Compound, Theory, Remark, Refractive index at 1550 nm
amorphous Ge28Se49Te23, r2SCAN with HSE06's shift, a learned potential made the glass, 2.868